{"compound": "bare W(110)", "system": "W atom (bonded to 6 F) of intact adsorbed WF6, coverage 0.88 per nm²", "method": "PBEsol ΔSCF on r²SCAN+rVV10 geometries", "remark": "its lab check passed, but had no case like this; at best metastable, as a reacted form is lower; less sure for a transition metal in a compound", "W 4f7/2 core-level binding energy (CLBE, Fermi-level reference, aligned to one measured peak) [eV]": 33.93, "tungsten 4f7/2 core-electron binding energy shift (ΔCEBE) from the same level in the substrate [eV]": 2.54}